Computed values

We ran r2SCAN on a random zinc-blende Cd0.25Zn0.75Te alloy and found that its mean QTAIM (Bader) charge of Cd is 0.60 e, its mean QTAIM (Bader) charge of Zn is 0.61 e and its mean QTAIM (Bader) charge of Te is -0.61 e.

We ran r2SCAN+rVV10 on tetragonal (P42/nmc) ZrO2 with Cd on 3.12% of the cation sites and compensating vacancies on 1.56% of the O sites (stress-free, one quasi-random Zr31CdO63 cell) and found that its mean Cd charge state from Bader partitioning, positive for electron loss is 1.35 e, its mean Zr charge state from Bader partitioning, positive for electron loss is 2.69 e and its mean O charge state from Bader partitioning, positive for electron loss is -1.35 e.